## Hf3Ag3Sn2 (P4mm, No. 99)
PET-OMat-S (machine-learned potential) results
elastic modulus C44: 45.71 GPa

## CaFeOS (Cmc21), at 2 GPa
DFT-PBE results
length of lattice vector a: 3.721 Å
lattice parameter b: 6.463 Å
lattice parameter c: 10.93 Å
density ρ: 3.637 g/cm^3
mean nearest-neighbor separation: 2.066 Å
minimum first-shell coordination distance d_min of S: 2.250 Å

## Ga6AlSb7 (Imm2), -0.5% biaxial strain in the (001) plane
DFT-PBEsol results
V/N: 29 Å^3/atom

## SbAlPAs (Pmm2)
LAK results
mean density of states in a window of roughly ±0.4 eV centred on EF: 0.244 states/eV per atom

## ZrTiN2 (R-3m, No. 166)
DFT-r2SCAN results
mean density of states in a window of roughly ±0.2 eV centred on EF: 0.381 states/eV per atom

## SrPbSn2O6 (I-42m, No. 121)
SevenNet-0 (machine-learned potential) results
enthalpy of formation: -1.8 eV per atom

## HfZrSnO6 (P3m1), at 15 GPa
DFT-HSE06 results
computed band gap: 4.5 eV

## WMoS2Se2 (Pm, No. 6), +2% biaxial strain in the (001) plane
DFT-HSE06 results
remark: doubtful: it includes the strain energy of another functional's geometry
E_strained − E_unstrained: 10.06 meV/atom